Computed values

With scalar-relativistic r2SCAN, we obtain for a single gas-phase pair of neutral Mo and Tl atoms (energetically most favorable electronic state identified) a highest occupied orbital energy (0.9 Å apart) of -3.81 eV, a highest occupied orbital energy (1 Å apart) of -3.78 eV, a highest occupied orbital energy (1.1 Å apart) of -3.74 eV, a highest occupied orbital energy (1.2 Å apart) of -3.71 eV, a highest occupied orbital energy (1.3 Å apart) of -3.88 eV and a highest occupied orbital energy (1.4 Å apart) of -3.90 eV.
Calculations on an O atom (bonded to 2 In, 1 Ga and 1 Zn; 3.77 Å from the defect) at an O vacancy (charge +2; the missing O was bonded to 1 In, 1 Ga and 1 Zn; nearest metals Ga at 1.7 Å, Zn at 2.4 Å, In at 2.9 Å, Zn at 3.1 Å and In at 3.6 Å) in a-InGaZnO4 cooled at a rate of 270 × 10¹² K/s with DFT-r2SCAN (remark: such values missed their lab check; a learned potential made the glass; the structure isn't a minimum in HSE06) yield a quadrupole coupling C_Q of ¹⁷O of 2.08 MHz and a field-gradient asymmetry η of 0.29.
Calculations on 3-atom gold cluster on the (111) surface of iridium (adsorbed without reacting with the surface) with r2SCAN+rVV10 (remark: this method missed its lab check) yield an energy of the heaped or upright form less the flat-lying form of 0.72 eV.
Calculations on a freestanding (001)-oriented monoclinic ZrO2 (P21/c) thin film with a thickness of 6 cation layers (with 1 adsorbed NH3 per face in a 27 Å² surface unit cell) with one-shot HSE06 on r2SCAN+rVV10 orbitals and geometries (remark: not checked against measurements; sensitive to the arrangement of H) yield a change in ionisation energy from the bare film (from the bulk band edge, mean of both faces) of -1.11 eV.
Calculations on an inhibitor layer of pivalic acid (bound by tBuCOOH → C5H9O2* + ½ H2) on pristine Cu(111) (surface cell area 1.48 nm², 0.7 molecules nm⁻²) with r2SCAN+rVV10 yield a fraction of the surface covered by the molecules' van der Waals spheres of 0.20, a diameter of the widest opening of 9.2 Å and a mean height of the molecules' top atoms above the surface of 5.8 Å.
Calculations on the aqueous half-reaction [Fe(C2H3N3)(H2O)5]³⁺ + e⁻ ⇌ [Fe(C2H3N3)(H2O)5]²⁺ (ligand, in any protonation state: 1,2,4-triazole) with PBE0-D3(BJ)/SMD//B3LYP-D4 with 12 explicit outer waters (remark: the method's mean absolute error on like measurements is 0.19 V) yield a standard reduction potential vs SHE of 1.12 V.
Calculations on antipolar Hf0.5Zr0.5O2 (orthorhombic, Pbca, No. 61) with site occupancies of 6.25% V (cation) and 3.12% N (anion) (σ = 0, single SQS configuration, Hf15Zr15V2O62N2) with HSE06 on r2SCAN+rVV10 geometries (remark: not checked against measurements) yield a calculated band gap (counting any defect levels) of 3.84 eV.
With DD-PBE0 on HSE06 geometries, we obtain for a Si vacancy defect adjacent to O on the N site (v_{Si}–O_{N}) in sinoite (Si2N2O) (charge -2, spin 1/2, about C1 symmetry, nucleus: Si with 3 N at 1.64 to 1.77 Å and 1 O at 1.65 Å, 3.08 Å from the atom with the most spin) a net spin on the atom (in its Voronoi cell) of -0.003 electrons.
Calculations on the gas-phase dissociation Mo(NtBu)2H2⁺ → Mo(NtBu)H2 + NtBu⁺ (rearranged) with ωB97M-V//ωB97X-D3(BJ) (remark: not checked against measurements; the double hybrid and the other functionals disagree) yield a dissociation energy at 0 K of 2.65 eV.
With transition-state theory on r2SCAN+rVV10, we obtain for the reaction O-[C5H13O2Si]* + MoOCl4 → O-MoOCl3* + [C5H13O2Si]Cl at a full inhibitor layer of trimethoxy(propyl)silane (bound by Si(nPr)(OMe)3 + H* → SiC5H13O2* + CH4O; 2.8 per nm²) on amorphous SiO2 surface with an OH density of 4.1 nm⁻² (lateral cell area 1.45 nm², under 10 Pa of gas) (remark: not checked against measurements; one patch of a glass that a learned potential made; the slab has a lower form; with estimated vibrations) a Arrhenius activation energy of the reaction from the adsorbed state (400 °C) of 1.84 eV, a log10 of the prefactor of the reaction from the adsorbed state in s⁻¹ (400 °C) of 11.7, a log10 of the rate constant of the reaction from the adsorbed state in s⁻¹ (400 °C) of -2.1, a log10 of the reverse rate constant in s⁻¹ (400 °C) of 2.7 and a log10 of the reaction probability per collision (400 °C) of -15.7.
With CCSD(T)//ωB97X-D3(BJ), we obtain for the gas-phase dissociative ionization e⁻ + AlOI → AlI⁺ + O + 2 e⁻ (remark: not checked against measurements) a thermochemical threshold energy at 0 K of 13.19 eV.
Calculations on a C atom (bonded to 3 H and N; one of 9 alike) of intact adsorbed Ta(NMe2)5 on bare Mo(110) surface (θ = 0.89 nm⁻²) with RPBE ΔSCF on r2SCAN+rVV10 geometries (remark: its lab check passed, but had no case like this; partly dissociated, with a bond stretched by over 18%; at best metastable, as a reacted form is lower) yield a core-level C 1s binding energy (from the Fermi level, calibrated to one measured line) of 285.43 eV.
Calculations on cleavage on the (103) plane of WSi2 in I4/mmm (C11b structure, cut between atomic planes 2.00 Å apart, with W and Si outermost on both sides) with DFT-r2SCAN yield a rigid separation energy (at a rigid opening of 0.15 Å) of 0.207 J/m², a rigid separation energy (at a rigid opening of 0.3 Å) of 0.713 J/m², a rigid separation energy (at a rigid opening of 0.45 Å) of 1.374 J/m², a rigid separation energy (at a rigid opening of 0.52 Å) of 1.704 J/m², a rigid separation energy (at a rigid opening of 0.6 Å) of 2.081 J/m² and a rigid separation energy (at a rigid opening of 0.8 Å) of 2.958 J/m².
Calculations on CH2OH* on the Ni-terminated δ-Ni2Si(100) surface (axes b < a < c) with rev-vdW-DF2 (remark: this method missed its lab check) yield a formation energy (against CH4(g), H2O(g) and H2(g)) of 1.06 eV.
With optB88-vdW//rev-vdW-DF2, we obtain for the reaction Hf(NH2)Br* → Hf(HBr)(NH)* on Hf/N-terminated HfN(100) (remark: the same calculation in rev-vdW-DF2 missed its lab check; the program warned about an electronic state; probably too high; only an estimate, as no saddle converged) an activation barrier from the adsorbed reactant of 3.06 eV.
Calculations on bis(ethylbenzene)molybdenum adsorbed on a full inhibitor layer of aniline (bound by aniline + OH* → C6H6N* + H2O; 4.5 per nm²) on amorphous Al2O3 surface with an OH density of 7.2 nm⁻² (slab cell with a surface area of 1.11 nm²) with transition-state theory on r2SCAN+rVV10 (remark: not checked against measurements; crowded by its periodic images; one patch of a glass that a learned potential made; the slab has a lower form; with estimated vibrations) yield a Arrhenius activation energy of molecular desorption (250 °C) of 0.65 eV, a log10 of the prefactor of molecular desorption in s⁻¹ (250 °C) of 18.4, a log10 of the rate constant of molecular desorption in s⁻¹ (150 °C) of 10.7 and a log10 of the rate constant of molecular desorption in s⁻¹ (250 °C) of 12.2.
Calculations on the etch step (*Si)(*SiH)2SiH + CF2(g) → (*Si)(*SiH)SiH-CF2-*SiH (CF2 inserting into the Si-Si chain bond) on Si(110):H (1 H per top Si) (1.25 nm² slab model) with HSE06-D3(BJ)//r2SCAN+rVV10 with a ωB97M-V cluster correction (remark: r2SCAN+rVV10 missed its lab check on barriers) yield an activation barrier (from the adsorbed state) of 0.81 eV, a transition-state energy (relative to the separated reactants) of 0.67 eV, a reverse barrier of 2.14 eV and an overall barrier (largest rise from any state to a later one) of 0.81 eV.
With ωB97M-V//r2SCAN+rVV10, we obtain for the reaction Ge-H* + SiMe3(NMe2) → Ge-SiMe3* + HNMe2 (SiMe3(NMe2) = (dimethylamino)trimethylsilane) on Si0.5Ge0.5(100)-(2×1) slab with one H adsorbed on each atom of the surface dimers (slab cell with a surface area of 1.22 nm²) (remark: r2SCAN+rVV10 missed its lab check on barriers; one random arrangement of the alloy) an activation barrier (from the adsorbed state) of 1.00 eV and a transition-state energy (relative to the separated reactants) of 0.46 eV.
Calculations on the fcc Ir(111) / 4 atomic planes of Mo2N (fcc metal with ordered N in half of its octahedral holes)(001) / fcc Ir(111) junction (listed from the bottom up, matched at 17:6:17 surface cells, strained by up to 2.1%, each crystal's close-packed rows turned from the last one's by 4° then 4°, the two leads aligned) with RPBE (remark: the same calculation in r2SCAN missed its lab check; an idealized interface; a layer is distorted or partly rebuilt; a lower structure may exist) yield a work of adhesion (between the Mo2N and the upper Ir) of 3.33 J/m².
With r2SCAN+rVV10, we obtain for one N2 molecule in hydrogenated amorphous silicon-carbon alloy (a-SiC:H) with 42 at.% H (model composition Si40C44H60) (solute at rest in its lowest-energy site in one amorphous cell, centred 2.46 Å from the nearest atom of the solute-free host, minimum solute–host separation r(N–H) = 2.40 Å) (remark: the glass is a bond-switching model) a harmonic wavenumber of the guest with the glass held still (highest mode) of 2480 cm-1, a harmonic wavenumber of the guest with the glass held still (2nd highest mode) of 150 cm-1, a harmonic wavenumber of the guest with the glass held still (3rd highest mode) of 120 cm-1, a harmonic wavenumber of the guest with the glass held still (4th highest mode) of 100 cm-1, a harmonic wavenumber of the guest with the glass held still (5th highest mode) of 80 cm-1 and a harmonic wavenumber of the guest with the glass held still (6th highest mode) of 50 cm-1.
With PBE0-D3(BJ)//ωB97X-D3(BJ), we obtain for the gas-phase dissociative ionization e⁻ + RuCp(allyl) → RuCp⁺ + allyl + 2 e⁻ (remark: not checked against measurements) a thermochemical threshold energy at 0 K of 9.53 eV.
Calculations on the gas-phase silylation reaction RuCl2(CO)3 + SiH4 → Ru(SiH3)Cl(CO)3 + HCl with CCSD(T)//ωB97X-D3(BJ) (remark: not checked against measurements) yield a reaction enthalpy at 298 K of -44.7 kJ/mol.
Calculations on MoO2Cl2 adsorbed at the bare (001) face of monoclinic WO3 (molecularly adsorbed at 0.92 per nm²) with RPBE-D3//r2SCAN+rVV10 (remark: not checked against measurements) yield an adsorption energy (negative if bound) of -0.56 eV.
With r2SCAN + transition-state theory with r2SCAN vibrations, we obtain for the Au vacancy on Al-terminated P21/m AuAl(001) (most stable ideal bulk termination, β = 92° cell setting) (remark: this method missed its lab check on pure metals' adatoms; its lowest form is Au vacancy plus Al on Au's site plus Au on Al's site; a lower path may exist; may depend on the cell's size; this ideal face wouldn't be stable in equilibrium) a log10 of the defect's own diffusion coefficient in cm²/s at 300 °C (along [010]) of -12.2.